Calculated properties

At the r²SCAN level, Hf-site Al paired with an O-site vacancy in monoclinic HfO2 (on the O site with 3 Hf neighbours at a mean 2.08 Å, net spin 0 μB at charge +1 and 1 μB at charge 0) shows a generalised configuration coordinate offset ΔQ between the +1 and 0 charge states of 3.38 amu^½ Å and a maximum atomic displacement between charge states +1 and 0 of 0.22 Å.

At the DD-r²SCAN level, Ga-site Re in cubic GaP (net spin 0 μB at charge 0 and 1 μB at charge -1) shows a generalised configuration coordinate offset ΔQ between the 0 and -1 charge states of 2.03 amu^½ Å and a maximum atomic displacement between charge states 0 and -1 of 0.12 Å.

At the HSE level, a near-interface H_i at the GaN(0001)/HfO2 interface (0.1 Å into the GaN from interface 2, the N face, (000-1), of GaN against HfO2, bonded to 1 N at charge +1, bonded to 2 Hf at charge -1) (remark: one site in one model; this method missed its lab check; includes rebonding) shows a mass-weighted structural difference between the equilibrium geometries in charge states +1 and -1 of 16.7 amu^½ Å.

At the DD-r²SCAN level, Ti-site Sn in anatase (TiO2) (net spin 1 μB at charge +1 and 0 μB at charge 0) shows a generalised configuration coordinate offset ΔQ between the +1 and 0 charge states of 2.39 amu^½ Å and a maximum atomic displacement between charge states +1 and 0 of 0.18 Å.

At the HISS level, Y-site Bi in cubic Y2O3 (on the Y site with 6 O neighbours at a mean 2.28 Å, net spin 1 μB at charge -3 and 0 μB at charge -4) (remark: one charge is never the lowest (negative U); it has rearranged away from the named sites; the same atoms are lower as another defect) shows a generalised configuration coordinate offset ΔQ between the -3 and -4 charge states of 3.38 amu^½ Å and a maximum atomic displacement between charge states -3 and -4 of 0.26 Å.

At the DD-r²SCAN level, a substitutional Pt atom paired with a substitutional Se atom in Si-I (net spin 0 μB at charge +2 and 1 μB at charge +1) shows a generalised configuration coordinate offset ΔQ between the +2 and +1 charge states of 1.63 amu^½ Å and a maximum atomic displacement between charge states +2 and +1 of 0.10 Å.

According to HSE, Al-site W in wurtzite AlN [P63mc, No. 186] (net spin 3 μB at charge 0 and 4 μB at charge -1) (remark: the spin is unsure) has a generalised configuration coordinate offset ΔQ between the 0 and -1 charge states of 2.78 amu^½ Å and a maximum atomic displacement between charge states 0 and -1 of 0.18 Å.

At the HSE level, Pb on Zr's site in monoclinic ZrO2 [P21/c] (net spin 1 μB at charge +1 and 0 μB at charge 0) shows a generalised configuration coordinate offset ΔQ between the +1 and 0 charge states of 2.63 amu^½ Å and a maximum atomic displacement between charge states +1 and 0 of 0.25 Å.

According to HISS, Re on Al's site in alpha-Al2O3 [R-3c] (net spin 1 μB at charge -3 and 0 μB at charge -4) (remark: one charge is never the lowest (negative U); an unsure charge correction) has a generalised configuration coordinate offset ΔQ between the -3 and -4 charge states of 5.34 amu^½ Å and a maximum atomic displacement between charge states -3 and -4 of 0.59 Å.

At the HSE level, an O vacancy near the interface of HfO2/SiO2 on Si(001) (1.7 Å into the amorphous SiO2 from interface 3, the second interface of SiO2 with HfO2, at a site bonded to 2 Si) (remark: one site in one model; a metastable level; not converged with the cell's size; this method missed its lab check; includes rebonding) shows a mass-weighted structural difference between the equilibrium geometries in charge states +2 and +1 of 7.8 amu^½ Å.

According to r²SCAN, Hg on Sn's site in rutile SnO2 [P42/mnm] (net spin 1 μB at charge -1 and 0 μB at charge -2) has a generalised configuration coordinate offset ΔQ between the -1 and -2 charge states of 1.44 amu^½ Å and a maximum atomic displacement between charge states -1 and -2 of 0.09 Å.

At the HSE level, a substitutional Se atom in diamond (C) (net spin 1 μB at charge -1 and 0 μB at charge -2, in a metastable form at charge -1) shows a generalised configuration coordinate offset ΔQ between the -1 and -2 charge states of 1.93 amu^½ Å and a maximum atomic displacement between charge states -1 and -2 of 0.29 Å.